With rev-vdW-DF2, we obtain for the reaction Ru(CH2CHCHCH2)(PhEt)* → Ru(CH2CHCHCH2)* + PhEt* on Ru(0001) precovered with 3.8 NH per nm² (1.59 nm² cell, PhEt: ethylbenzene) a Ru-C separation at the saddle point for the dissociating bond of 2.54 Å, an imaginary frequency of the transition state (magnitude, rigid slab) of 107 cm⁻¹ and a net Bader charge of the adsorbate at the transition state of -0.48 e.